Task: estimate the harmonic transition-state theory on rev-vdW-DF2 result for the reaction Al(CH3CH(CH2)CH3)2(EtCp)* → Al(CH3CH(CH2)CH3)(EtCp)* + CH3CH(CH2)CH3* on Al-terminated NiAl(100) (remark: this method missed its lab check on barriers; no saddle was found on the path).
Answer: log10 of the reaction probability per collision from the gas (300 °C) 0.0

Q: What does harmonic transition-state theory on optB88-vdW//rev-vdW-DF2 give for the reaction N2H4* → 2 NH2* on Rh(211) precovered with 1.7 hfac per nm² (1.78 nm² cell, hfac: hexafluoroacetylacetonate) (remark: the same calculation in rev-vdW-DF2 missed its lab check on clean surfaces' barriers; the layer has a lower arrangement that the search missed; the search may have missed a lower arrangement of the layer; any barrier to entering the layer is left out)?
A: The log10 of the reaction probability per collision from the gas (300 °C, if the layer doesn't block it) is 0.0.

Q: What does harmonic transition-state theory on RPBE//rev-vdW-DF2 give for the Al(CH3)2Cl* → Al(CH3)2* + Cl* elementary reaction on Al-terminated RuAl ((100) facet) with an Cl precoverage of 5.6 per nm² (slab area 1.07 × 10⁻¹⁴ cm² per cell) (remark: the search may have missed a lower arrangement of the layer; any barrier to entering the layer is left out; only an estimate, as no saddle converged; may be too fast, as any rise to the separated fragments isn't counted)?
A: The log10 of the reaction probability per collision from the gas (300 °C, if the layer doesn't block it) is -15.8.

Task: estimate the harmonic transition-state theory on optB88-vdW//rev-vdW-DF2 result for the elementary step SiH3Cl* → SiH3* + Cl* on the Pt-precovered (17.7 per nm²) Si-terminated PtSi(011) surface, axes b < a < c (slab area 1.58 × 10⁻¹⁴ cm² per cell) (remark: the same calculation in rev-vdW-DF2 missed its lab check on clean surfaces' barriers; the path may rise further; only an estimate, as no saddle converged; further bonds break past the saddle).
Answer: log10 of the reaction probability per collision from the gas (300 °C) 0.0

Q: What does harmonic transition-state theory on r²SCAN+rVV10//rev-vdW-DF2 give for the reaction SiHCl3* → SiCl3* + H* on Si-terminated tetragonal MoSi2(112) precovered with 16.9 F per nm² (1.24 nm² cell) (remark: the same calculation in rev-vdW-DF2 missed its lab check on clean surfaces' barriers; the layer has a lower arrangement that the search missed; the surface itself rearranges; the layer rearranges into a higher form than its reference, and a lower one may exist; may include a further rebuilding of the surface; further bonds break past the saddle)?
A: The log10 of the reaction probability per collision from the gas (300 °C, if the layer doesn't block it) is -32.8.

Q: What does harmonic transition-state theory on RPBE//rev-vdW-DF2 give for the reaction Cu(hfac)(vtms)* → Cu(hfac)* + vtms* on Al-terminated θ-CuAl2(001) precovered with 5.5 C2H5 per nm² (1.83 nm² cell, hfac: hexafluoroacetylacetonate, vtms: vinyltrimethylsilane, SiC5H12) (remark: the surface itself rearranges; no saddle was found on the path; may be too fast, as any rise to the separated fragments isn't counted)?
A: The log10 of the reaction probability per collision from the gas (300 °C, if the layer doesn't block it) is -20.2.

Task: estimate the harmonic transition-state theory on optB88-vdW//rev-vdW-DF2 result for the reaction Co(acac)3* → Co(CH3C(O)CHC(CH2)O)(acac)2* + H* on Si-terminated CoSi2(111) precovered with 6.1 H per nm² (1.49 nm² cell, acac: acetylacetonate) (remark: the same calculation in rev-vdW-DF2 missed its lab check on clean surfaces' barriers; any barrier to entering the layer is left out; may be too fast, as any rise to the separated fragments isn't counted).
Answer: log10 of the reaction probability per collision from the gas (300 °C, if the layer doesn't block it) -4.9

Task: estimate the harmonic transition-state theory on rev-vdW-DF2 result for the elementary step CH3OH* → CH3O* + H* on F-covered Mo(321) with 10.8 preadsorbed F atoms per nm² (slab area 1.11 × 10⁻¹⁴ cm² per cell) (remark: this method missed its lab check on clean surfaces' barriers; any barrier to entering the layer is left out).
Answer: log10 of the reaction probability per collision from the gas (300 °C, if the layer doesn't block it) -2.2